First-principles data

gaseous CrMe2, name: dimethylchromium
functional: binary-encounter-Bethe (BEB) theory on Hartree-Fock orbitals with an ωB97M-V threshold
remark: not checked against measurements; its ionization threshold is unsure; Hartree-Fock's electronic state may differ from DFT's
maximum total EI cross section: 10.3 Å²
incident electron energy at maximum ionization cross section: 74 eV